DFT results

| crystal | symmetry | case | functional | remark | result |
|---|---|---|---|---|---|
| Ba/Ta co-substituted Pca2₁ ZrO2 (Ba on 6.25% of cation sites, Ta on 12.5% of cation sites) | - | stress-free, one quasi-random Zr26Ta4Ba2O64 cell | DFT (r2SCAN) | not checked against measurements | direction-averaged optical permittivity 5.09 |
| otherwise H-terminated Ge(110) | - | reaction GeH3Cl(g) → GeH3* + Cl* (dissociative adsorption) at two bonded surface atoms (bare Ge and bare Ge), 1.36 nm² cell | HSE06-D3(BJ)//r²SCAN+rVV10 | not checked against measurements | E_ads of the unreacted molecule (negative = bound) -0.56 eV; reaction energy relative to the separated reactants -2.16 eV |
| MoBr3 adsorbate on Mo5Si3(110), Si-terminated | - | - | detailed balance with unit sticking on RPBE//rev-vdW-DF2 | the same calculation in rev-vdW-DF2 missed its lab check on binding energies | log10 of the desorption rate constant in s⁻¹ at 200 °C -17.3; log10 of the desorption rate constant in s⁻¹ at 300 °C -11.0; log10 of the desorption rate constant in s⁻¹ at 400 °C -6.6 |
| bond-breaking step that turns adsorbed SiCl2F2 into adsorbed SiCl2F plus fluorine adatom on Co/Si-terminated CoSi2(110) | - | - | optB88-vdW//rev-vdW-DF2 | the same calculation in rev-vdW-DF2 missed its lab check; DFT didn't follow the whole path | forward activation barrier from the adsorbed reactant 0.93 eV; transition-state energy relative to the gas-phase reactant 0.49 eV |
| (101)-oriented alpha-cristobalite SiO2 with 4.9 Q3 Si-OH surface sites per nm² | - | band of the Si-O stretch of OH bonded to Si (mixed with the bend of OH bonded to Si; motion of the slab's own bonds; 8 modes per cell) at the reacting site before the step O-H* + MoCl5 → O-MoCl4* + HCl, 1.6 nm² cell | r²SCAN+rVV10 | - | ⟨d⟩ of the stretching bonds 1.630 Å; axial component of the bond's Cartesian interatomic force constant 26.4 eV/Å²; fraction of the band's vibrational character from the assigned motion 52 % |
| monoclinic Ga2O3 | - | rhenium-on-gallium substitution (Re_Ga), charge +2, spin 1, on the Ga site with 6 O at a mean 2.00 Å, about C1 symmetry, nucleus: Ga with 6 O at 1.90 to 2.12 Å, 3.13 Å from the atom with the most spin | hybrid DFT (HSE06) | the isotropic part lacks core polarization | ⁶⁹Ga principal hyperfine coupling constant (smallest in magnitude) 63.1 MHz; ⁶⁹Ga A-tensor eigenvalue of intermediate magnitude 63.2 MHz; largest-magnitude principal value of the ⁶⁹Ga hyperfine tensor 69.8 MHz |
| the reaction Al(N(CH3)2)(hfac)* → Al(N(CH3)2)* + hfac* on Al/Cu-terminated θ-CuAl2(101) | - | hfac: hexafluoroacetylacetonate | rev-vdW-DF2 | this method puts whole depositions too far uphill; the surface itself rearranges | surface reaction energy ΔE, each adsorbate in its own cell 1.05 eV |
| rutile SnO2 | P42/mnm | In on Sn's site, charge 0, spin 1/2, about Cs symmetry, nucleus: Sn with 6 O at 2.04 to 2.07 Å, 4.74 Å from the atom with the most spin | hybrid DFT (HSE06) | the isotropic part lacks core polarization | Fermi contact term of the ¹¹⁹Sn hyperfine interaction 11.7 MHz; axial component b of the tin-119 hyperfine tensor (A∥ = A_iso + 2b) 0.34 MHz |
| monoclinic HfO2(-111) hydroxylated to 2.3 bridged and 2.3 terminal OH groups/nm² | - | surface O atom (bonded to 3 Hf, and to W of the adsorbate; 1.3 Å below the adsorbate-free surface's top heavy atom) beside the adsorbed product of the step O-H* + W(NtBu)2(NMe2)2 → O-W(NtBu)2(NMe2)* + HNMe2, coverage 0.76 per nm² | PBEsol ΔSCF on r²SCAN+rVV10 geometries | its lab check passed, but had no case like this; the product may have lower forms | O 1s BE (vs. E_vac of the adsorbate-free surface, one-point calibration to experiment) 535.26 eV; binding energy offset of the oxygen 1s photoemission peak from the substrate's own peak -0.09 eV |
| InGaZnO4 | P2/m | W on In's site next to a vacancy of Zn, Ga and Zn ordered in rows, charge 0, spin 1/2, on the In site with 6 O at a mean 2.19 Å, about C1 symmetry, nucleus: Ga with 5 O at 1.86 to 2.04 Å, 3.15 Å from the atom with the most spin | hybrid DFT (HSE06) | sensitive to the k-mesh; the isotropic part lacks core polarization | Fermi contact term for ⁶⁹Ga 165 MHz; b(⁶⁹Ga) (axial hf term, A∥ = a + 2b) 2.60 MHz |
| shorted FeCAP made of (001)-oriented Pca21 Hf0.5Zr0.5O2 and (100)-oriented, oxygen-terminated IrO2 electrodes | - | 8 cation planes thick, ordered alloy, rutile IrO2 strained to fit the film, abrupt single-domain model, polarization counted from cubic fluorite, with 1 O added for each outermost cation at its top interface, polarized toward the top interface | TASK on r²SCAN+rVV10 geometries | not checked against measurements; carriers spilled into the film in r2SCAN+rVV10, so barriers and fields reflect a pinned band edge, not the interface | out-of-plane electric field in the film (negative when opposite to the polarization) 8.5 MV/cm |
| cubic Rh | No. 225 | Ru randomly substituted for Rh, 25.0 per 100 lattice sites, atoms at rest, averaged over directions | PBEsol + Kubo-Greenwood | - | residual resistivity ρ_0 8.2 μΩ·cm; residual resistivity per unit defect concentration 0.33 μΩ cm per % of sites |
| amorphous multicomponent oxide with In, Ga and Zn cations in a mole ratio of 2:3:1 | - | In atom (bonded to 6 O; to 5 O without the defect; 2.89 Å from the defect) at interstitial H (charge -1; as a hydroxyl; nearest metals Ga at 2.3 Å, In at 2.8 Å, In at 2.8 Å, In at 2.9 Å and Ga at 2.9 Å) | HSE06 on r²SCAN geometries | such values missed their lab check, which had only other elements; a learned potential made the glass; metals trap two of the electrons, and in HSE06 such forms are almost never as stable as charge +1; includes a lasting rearrangement of the glass | ¹¹⁵In quadrupolar coupling constant C_Q 294 MHz |
| bare molybdenum (110) substrate | - | band of the C-H stretch of CH3 bonded to C (the lower in wavenumber of 2 such; one mode per cell) at the reacting site after the step ZnEt2 → ZnEt* + Et*, 1.1 nm² cell | rev-vdW-DF2 | not checked against measurements; the product may have lower forms | I_IR per cell (E ⊥ surface) 4.5 km/mol |
| GeF3-NHGe(OH)3 + HF reaction in water (Ge–N cleavage, cluster model of an oxidized Ge nitride surface) | - | 3 further explicit waters, etchant at 1 mol/L, associative path | ωB97M-V/C-PCM//B3LYP-D4 | this method missed its lab check | ΔG(INT4) vs. separated reactants (adduct, 25 °C) -47.0 kJ/mol; Gibbs free energy of the fifth transition state (Ge–N bond cleavage) relative to the separated reactants at 25 °C -15.5 kJ/mol; Gibbs free energy change from the separated reactants to the product complex at 25 °C -62.1 kJ/mol |
| amorphous multicomponent oxide with In, Ga and Zn cations in a mole ratio of 3:2:1 | - | O atom (bonded to 2 In and 1 Ga at 1.87 to 2.37 Å), defect-free, quenched sample 6 | HSE06 on r²SCAN geometries | such values missed their lab check; a learned potential made the glass | ¹⁷O C_Q 4.35 MHz |